ScPd6Ga2 in C2/m was studied in TM, where its N(E) within ~0.2 eV of EF equals 0.421 states/eV per atom.